r2SCAN predicts that Sr3LaFe2Ta2O12 [P1] has a ρ of 6.99 g/cc, a ΔE vs. competing phases of 9 meV atom⁻¹ and a crystal binding energy relative to isolated atoms of 6.43 eV/atom.